CaTiO3–CaZrO3 perovskite superlattice with (001) orientation, alternating blocks of 1 and 1 cation layers, unstressed cell, SG P21
functional: DD-PBE0 on r2SCAN+rVV10 geometries
remark: not checked against measurements
calculated band-gap energy: 4.48 eV

(Ca, Si)-codoped Al0.75Sc0.25N in the rocksalt structure (4.17% and 4.17% of cation sites, respectively), zero external stress, random alloy modelled by one Al32Sc12Si2Ca2N48 SQS
functional: r2SCAN meta-GGA
remark: the same calculation in HSE06 missed its lab check
calculated band-gap energy (counting any defect levels): 1.76 eV

antipolar orthorhombic (Pbca) HfO2 with N on 3.12% of the anion sites and H on 3.12% of the anion sites, Hf32O60N2H2 supercell, cell shape and volume relaxed to zero stress
functional: HSE06 on r2SCAN+rVV10 geometries
remark: not checked against measurements
calculated band-gap energy (counting any defect levels): 5.17 eV

monoclinic P21/c HfO2 co-doped with Sc (3.12%) and P (3.12%) on the cation sublattice, zero external stress, random alloy modelled by one Hf30ScPO64 SQS
functional: DFT (PBEsol)
remark: not checked against measurements
calculated band-gap energy (counting any defect levels): 4.03 eV

polar o-HfO2 with 12.5% of the cations replaced by Y and 3.12% of the O sites left vacant as compensation, (001)-oriented film at +2% biaxial strain, single Hf28Y4O62 special quasirandom structure
functional: HSE06 on r2SCAN+rVV10 geometries
remark: not checked against measurements
calculated band-gap energy (counting any defect levels): 5.37 eV

w-AlN with 16.7% Y on the cation sublattice, ordered as complete columns parallel to c, no applied stress, Al40Y8N48 supercell, polarity inversion in 48 f.u. via the lowest-energy unconstrained route found
functional: HSE06 on r2SCAN+rVV10 geometries
calculated band-gap energy (at the transition state): 3.95 eV

P21/c monoclinic phase of HfO2 with La dopants at 12.5% of cation sites and charge-neutralizing O vacancies at 3.12% of sites, lattice-matched to the polar phase's (001) plane under +2% biaxial strain, own minimum-energy orientation, cation disorder from a single Hf28La4O62 SQS
functional: HSE06 on r2SCAN+rVV10 geometries
remark: not checked against measurements
calculated band-gap energy (counting any defect levels): 5.28 eV

polar o-Hf0.5Zr0.5O2 with 12.5% of the cations replaced by Ga and 3.12% of the O sites left vacant as compensation, lattice-matched to the polar phase's (111) plane under 0% biaxial strain, own minimum-energy orientation, cation disorder from a single Hf14Zr14Ga4O62 SQS
functional: r2SCAN meta-GGA
remark: not checked against measurements
calculated band-gap energy (counting any defect levels): 4.32 eV

polar orthorhombic (Pca21) ZrO2 with Ce on 12.5% of the cation sites, (111) film at 0% biaxial strain, one quasi-random Zr28Ce4O64 cell, lowest unconstrained path found for polarization reversal in 32 formula units
functional: HSE06 on r2SCAN+rVV10 geometries
calculated band-gap energy (at the transition state): 3.93 eV

layered hexagonal ZnS doped with 25 cat% Ca, held flat, zero external stress, random alloy modelled by one Zn36Ca12S48 SQS
functional: HSE06 on r2SCAN+rVV10 geometries
remark: this method missed its lab check
calculated band-gap energy (counting any defect levels): 2.83 eV

tetragonal (P42/nmc) HfO2 with Gd on 12.5% of the cation sites and compensating vacancies on 3.12% of the O sites, clamped to the polar phase's (111) plane at 0% biaxial strain, in its own lowest orientation, one quasi-random Hf28Gd4O62 cell
functional: DFT-LDA
remark: not checked against measurements; the tetragonal cell is distorted, and is tetragonal only on average; 4f levels left out
calculated band-gap energy (counting any defect levels): 4.28 eV

wurtzite AlN doped with 25% Fe on the cation sites, zero external stress, random alloy modelled by one Al36Fe12N48 SQS
functional: HSE06 hybrid DFT
remark: this method missed its lab check; an electronic state is unsure
calculated band-gap energy (counting any defect levels): 2.05 eV

monoclinic P21/c ZrO2 co-doped with Y (12.5%) and W (6.25%) on the cation sublattice, zero external stress, random alloy modelled by one Zr26Y4W2O64 SQS
functional: HSE06 on r2SCAN+rVV10 geometries
remark: not checked against measurements
calculated band-gap energy (counting any defect levels): 3.91 eV

monoclinic (P21/c) Hf0.5Zr0.5O2 with N on 3.12% of the anion sites and F on 3.12% of the anion sites, stress-free, one quasi-random Hf16Zr16O60N2F2 cell
functional: DFT-LDA
remark: not checked against measurements
calculated band-gap energy (counting any defect levels): 3.55 eV

(Mg, Ti)-codoped Al0.67Sc0.33N in the rocksalt structure (4.17% and 4.17% of cation sites, respectively), zero external stress, random alloy modelled by one Al28Sc16Ti2Mg2N48 SQS
functional: HSE06 on r2SCAN+rVV10 geometries
remark: this method missed its lab check
calculated band-gap energy (counting any defect levels): 2.16 eV

polar orthorhombic ZrO2 (space group Pca2_1) with 3.12% of the cations replaced by La and 3.12% by V, fully relaxed at zero stress, one Zr30LaVO64 special quasirandom structure, uniform switching path that exchanges the polar and spacer layers
functional: HSE06 on r2SCAN+rVV10 geometries
calculated band-gap energy (at the transition state): 3.61 eV

ZrO2:Sn (Pca2₁, Sn on 6.25% of cation sites), lattice-matched to the polar phase's (111) plane under -2% biaxial strain, own minimum-energy orientation, cation disorder from a single Zr30Sn2O64 SQS
functional: HSE06 on r2SCAN+rVV10 geometries
remark: not checked against measurements
calculated band-gap energy (counting any defect levels): 5.38 eV

perovskite BaTiO3 with 4 Ba replaced by Sr and 4 Ti by Zr in a supercell of 8 formula units, P1, one SQS, σ_ij = 0
functional: DFT-LDA
remark: not checked against measurements
calculated band-gap energy: 2.59 eV

Mg/Sn co-doped zinc-blende GaN (4.17% Mg and 4.17% Sn, as fractions of cation sites), zero external stress, random alloy modelled by one Ga44Mg2Sn2N48 SQS
functional: r2SCAN+rVV10
remark: the same calculation in HSE06 missed its lab check
calculated band-gap energy (counting any defect levels): 1.66 eV

antipolar Pbca-Hf0.75Zr0.25O2 with 12.5% of the host cations replaced by aluminum and 3.12% of the oxygen sites left vacant to compensate, zero external stress, random alloy modelled by one Hf21Zr7Al4O62 SQS
functional: HSE06 on r2SCAN+rVV10 geometries
remark: not checked against measurements
calculated band-gap energy (counting any defect levels): 5.55 eV

Hf0.5Zr0.5O2 in the tetragonal P42/nmc structure with Pr replacing 6.25% of the cations, charge-balanced by vacancies on 1.56% of the O sites, zero external stress, random alloy modelled by one Hf15Zr15Pr2O63 SQS
functional: HSE06 on r2SCAN+rVV10 geometries
remark: not checked against measurements; the tetragonal cell is distorted, and is tetragonal only on average; 4f levels left out
calculated band-gap energy (counting any defect levels): 5.64 eV

HfO2 in the tetragonal P42/nmc structure with Nd replacing 6.25% of the cations, charge-balanced by vacancies on 1.56% of the O sites, lattice-matched to the polar phase's (111) plane under -2% biaxial strain, own minimum-energy orientation, cation disorder from a single Hf30Nd2O63 SQS
functional: HSE06 on r2SCAN+rVV10 geometries
remark: not checked against measurements; the tetragonal cell is distorted, and is tetragonal only on average; 4f levels left out
calculated band-gap energy (counting any defect levels): 5.83 eV

antipolar o-Hf0.5Zr0.5O2 (Pbca) with 6.25% of cation sites occupied by Ge and 6.25% by Ti, zero external stress, random alloy modelled by one Hf14Zr14Ge2Ti2O64 SQS
functional: r2SCAN+rVV10
remark: not checked against measurements
calculated band-gap energy (counting any defect levels): 3.21 eV

beryllium and hafnium co-doped GaN, hexagonal BN-like polymorph with planarity enforced, 25% and 25% of cation sites respectively, zero external stress, random alloy modelled by one Ga24Be12Hf12N48 SQS
functional: HSE06 on r2SCAN+rVV10 geometries
remark: this method missed its lab check
calculated band-gap energy (counting any defect levels): 2.20 eV